Simulation summary

Crystal & Symmetry & System & Theory & Remark & Result \\
\hline
tantalum gallium silicide Ta$_5$GaSi$_2$ & Fmmm, No. 69 & substitutional Cd on the Ga site (CdGa), 1 in 4 & r2SCAN & - & lattice parameter a 9.341 Å; cell length b 9.341 Å; c lattice constant 11.91 Å; average distance from the dopant site to its 10 nearest neighbors 2.840 Å; volumetric strain based on volume per atom 1.013 % \\
Zr-Au-Ga-Sn compound ZrAuGaSn & Pmmm, No. 47 & - & r2SCAN & - & N(E) within ~0.4 eV of E$_F$ 0.417 states/eV per atom \\
ZrAl2Si & I4/mmm & (100) surface, 7.7 Å film & MS-PBEl & - & N(E) within ~0.2 eV of E$_F$ 0.408 states/eV per atom \\
TiRuPtAl & P4mm & Sc substituting for Ti, 1 in 8 & r2SCAN+SOC & - & substitution energy -0.37 eV \\
FeCo2Ga & Fm-3m & (110) surface, 4.0 Å film & r2SCAN & - & work function Φ 4.62 eV \\
Ni-Fe compound Ni$_3$Fe & P4/mmm, No. 123 & (110) facet, 3.5 Å film & PBEsol+SOC & - & surface energy 2.59 J/m^2 \\
Co2BiO6 & P-31m & - & HSE06 & doubtful: it includes the strain energy of another functional's geometry & formation energy from the elements -0.82 eV/atom \\
hafnium platinum silicide HfPtSi & Pnma, No. 62 & substitutional Zr on the Hf site (ZrHf), 1 in 8 & r2SCAN & - & calculated highest occupied to lowest unoccupied eigenvalue gap 0.000 eV \\
HfSeTe & C2/m, No. 12 & 2D form, 3 layers & r2SCAN+D3(BJ) & - & energy of cleavage 0.36 J/m^2 \\
MgHgZn$_2$Te$_3$Se & Cm, No. 8 & - & PET-OMat-S+D3(BJ) (machine-learned potential) & - & formation energy from the elements -0.46 eV/atom \\
Ge$_{11}$C & C2, No. 5 & - & PET-MAD-S 1.6 (machine-learned potential) & - & K$_0$ 63 GPa \\
rhombohedral double perovskite Ba$_2$BiSbO$_6$ & - & substitutional Zn on the Bi site (ZnBi), 1 in 4 & HSE06 & doubtful & total magnetic moment per cell 0.250 μB; largest local magnetic moment (spin contribution) 0.017 μB \\
rock-salt magnesium selenide & Fm-3m, No. 225 & substitutional Ti on the Mg site (TiMg), 1 in 16 & HSE06 & - & total magnetic moment per cell 2 μB; largest local magnetic moment (spin contribution) 1.582 μB \\
RbLiCl2 & P4/nmm & (100) surface, 7.1 Å film & r2SCAN & - & conduction band minimum below the vacuum level 1.04 eV \\
Rh-Co-Ga compound RhCo$_4$Ga$_5$ & P4/mmm, No. 123 & (110) facet, 6.1 Å film & HSE06 & - & N(E) within ~0.2 eV of E$_F$ 0.215 states/eV per atom; largest local magnetic moment (spin contribution) 1.806 μB \\
calcium zinc arsenide CaZnAs & C2/m, No. 12 & (010) facet, 12.6 Å film & HSE06 & - & valence band maximum below the vacuum level 3.53 eV \\
Ti$_8$In$_2$C$_3$N$_3$ & P-3m1, No. 164 & - & v2-sregTM & - & N(E) within ~0.4 eV of E$_F$ 0.342 states/eV per atom \\
Ti-Ta-Ir-Co compound TiTaIr$_2$Co$_4$ & Pmm2, No. 25 & - & PBEsol & - & calculated energy gap 0.00 eV \\
KTlS3 & Cc & N substituting for S (next to 2 S), 1 in 18 & PET-OMat-S (machine-learned potential) & - & substitution energy 1.87 eV \\
Cd$_2$Hg$_2$Zn$_4$Se$_7$S & Pm, No. 6 & - & Stillinger-Weber (force field) & - & G$_{Hill}$ 27.67 GPa; Hill Young's modulus E$_H$ 72.28 GPa; max. Γ phonon freq. (computed cell) 414.3 cm^-1; ΔH$_{mix}$ relative to CdHgZn$_2$S$_4$ (R3m) and CdHgZn$_2$Se$_4$ (R3m) 1.910 meV per atom; isotropic Poisson ratio (VRH) 0.306; longitudinal wave speed c$_L$ in a polycrystal 4.012 km s⁻¹ \\
titanium(II) telluride & P4/nmm, No. 129 & - & LDA & - & N(E) within ~0.4 eV of E$_F$ 0.834 states/eV per atom \\
Heusler Co$_2$MnGa & - & substitutional Hf on the Mn site (HfMn), 25% Hf & r2SCAN+SOC & - & N(E) within ~0.4 eV of E$_F$ 0.662 states/eV per atom; total magnetic moment per cell 14.15 μB; largest local magnetic moment (spin contribution) 3.197 μB; highest atom-resolved orbital moment m$_L$ in absolute value 0.017 μB \\
Mo-Co-Ir compound Mo$_8$Co$_5$Ir$_3$ & Fmm2, No. 42 & - & r2SCAN & - & mean separation ⟨d⟩ between cobalt and its 12 closest neighbors 2.666 Å \\
Y$_3$Sc$_5$C$_2$N$_2$S$_4$ & Cm, No. 8 & - & HSE06 & - & formation energy from the elements -1.77 eV/atom \\
Ta5Mo4Ni & P4/mmm & (101) surface, 9.4 Å film & EAM (force field) & - & surface energy 2.56 J/m^2 \\
Hf2ZrTaS8 & C2/m & sheet, 1 layer & r2SCAN+D3(BJ)-ATM & - & formation energy from the elements -1.63 eV/atom \\
alpha-zirconium(II) iodide & - & - & HSE06+D3 & - & mean interlayer d-spacing 7.641 Å \\
PdPt3Ge2 & Pmc21 & neutral Pt vacancy (site 3 of 3), 24-atom cell, from the pure elements & r2SCAN & - & formation energy E$_f$ 0.39 eV \\
Tl2MnSnCl6 & R-3 & (11-20) surface, 11.1 Å film & r2SCAN & not the ground state & calculated energy gap 2.55 eV \\
sodium gallium silicide NaGaSi & P6$_3$/mmc, No. 194 & - & HSE06 & - & electron effective mass m* 0.36 m_e \\
La3NPSb & P21/m & (010) surface, 12.9 Å film & AM05 & - & valence band maximum below the vacuum level 2.62 eV \\
titanium tin tantalum selenide TiSnTaSe$_6$ & P3m1, No. 156 & substitutional Pb on the Sn site (PbSn), 1 in 4 & r2SCAN+D3(BJ) & - & substitution energy 1.22 eV \\